DFT results

PET-OMat-S (machine-learned potential) predicts that CsRbPbSnCl6 in #10 has a bulk modulus of 21 GPa. WC predicts that TiSi2O6 in #5 has an energy of mixing from SiO2 and TiO2 in the P3221 structure of 4.778 meV/atom. PBE+D3(BJ) gives Al substituting for Sn in SnSi3C4 in P-43m (1 in 8) a largest spin moment on one atom of 0.064 μB. DFT-PBE predicts that Ge5Si in #44 has a calculated band gap of 0.15 eV. DFT-r2SCAN gives NbVO5(100) surface in #31 (d_slab = 7.4 Å) an electron affinity of 4.97 eV. DFT-PBE predicts that SnSi2Ge3 in #8 has a calculated gap between filled and empty levels of 0.128 eV. LAK gives A15 Ta3Sb a density of states within about 0.4 eV of the Fermi level of 0.402 states/eV per atom. PBE+SOC gives Lu in #194 a density of states within about 0.2 eV of the Fermi level of 1.738 states/eV per atom and a mean Fermi velocity of 2.824 10⁵ m/s.